- Ta4Al3GaB4 in Cm: SCAN (remark: doubtful: it includes the strain energy of another functional's geometry) alloy formation enthalpy from the Cmcm parent compounds TaAlB and TaGaB -4.265 meV atom⁻¹